MgZr(BO3)2 (R-3) | r²SCAN | low-frequency dielectric constant 12.4
CaH$_{2}$P$_{4}$O$_{12}$ (No. 14) | r²SCAN | low-frequency dielectric constant 5.1
Bi$_{3}$W$_{2}$SbO$_{12}$ (No. 1) | r²SCAN | low-frequency dielectric constant 52.1
MgAs$_{2}$Se$_{4}$ (No. 166) | r2SCAN and r2SCAN+rVV10 | low-frequency dielectric constant 121.0
Ca$_{2}$TiTaO$_{6}$ (No. 12) | r2SCAN+U and HSE06 | low-frequency dielectric constant 35.0
CaMnB2O5 (P21/c) | r2SCAN+U and HSE06 | low-frequency dielectric constant 9.2
beta-Cu2P2O7 (C2/m) | r2SCAN and HSE06 | low-frequency dielectric constant 8.1
La$_{2}$W$_{2}$O$_{9}$ (No. 2) | r²SCAN | low-frequency dielectric constant 24.4
(NH4)2VOF4 (Pna21) | r2SCAN+U+rVV10 and HSE06 | low-frequency dielectric constant 7.7
CaYCuTe$_{2}$S (No. 63) | r²SCAN | low-frequency dielectric constant 18.0
Y2NiMnO6 (P21/c) | r2SCAN+U and HSE06 | low-frequency dielectric constant 16.7
Cr$_{4}$OF$_{11}$ (No. 3) | r2SCAN+U and HSE06 | low-frequency dielectric constant 6.2
Sr$_{3}$Fe$_{3}$TaSi$_{2}$O$_{14}$ (No. 150) | r2SCAN+U and HSE06 | low-frequency dielectric constant 20.0
GaIrS (No. 31) | r²SCAN | low-frequency dielectric constant 24.0
wurtz-stannite AgCd2GaSe4 (Pmn21) | r2SCAN and r2SCAN+rVV10 | low-frequency dielectric constant 9.8
rhombohedral BiFeO$_{3}$ | PBEsol+U | low-frequency dielectric constant 44.8; vs measured: static permittivity = 40 (300 K, at 9.4 GHz)
BaLa2Ti3O10 (Cmcm) | r²SCAN | low-frequency dielectric constant 76.5
KSr(CO$_{3}$)F (No. 187) | r²SCAN | low-frequency dielectric constant 11.2
RbBiSiS$_{4}$ (No. 14) | r2SCAN and r2SCAN+rVV10 | low-frequency dielectric constant 22.4
Li$_{2}$PtH$_{6}$ (No. 225) | r²SCAN | low-frequency dielectric constant 12.3
TlNb2PS10 (Pc) | r2SCAN and r2SCAN+rVV10 | low-frequency dielectric constant 10.7
Mg$_{6}$TiO$_{8}$ (No. 225) | r²SCAN | low-frequency dielectric constant 11.9
SrCaGa4O8 (Imm2) | r²SCAN | low-frequency dielectric constant 13.5
ZnCrP2O7 (P-1) | r2SCAN+U and HSE06 | low-frequency dielectric constant 9.0
TlEr$_{2}$Cu$_{3}$S$_{5}$ (No. 63) | r²SCAN | low-frequency dielectric constant 18.8
K$_{2}$Pt (No. 225) | r²SCAN | low-frequency dielectric constant 7.7
CrTa$_{3}$(PO$_{4}$)$_{6}$ (No. 146) | r2SCAN+U and HSE06 | low-frequency dielectric constant 9.0
Gd$_{6}$MoO$_{12}$ (No. 148) | r2SCAN and HSE06 | low-frequency dielectric constant 28.9
Rb$_{2}$S$_{5}$ (No. 19) | r2SCAN and r2SCAN+rVV10 | low-frequency dielectric constant 6.2
orthorhombic LiGaS$_{2}$ | r²SCAN | low-frequency dielectric constant 7.3
KS3 (P21/c) | r2SCAN and r2SCAN+rVV10 | low-frequency dielectric constant 6.5
layered perovskite Na$_{2}$La$_{2}$Ti$_{3}$O$_{10}$ | r²SCAN | low-frequency dielectric constant 124.0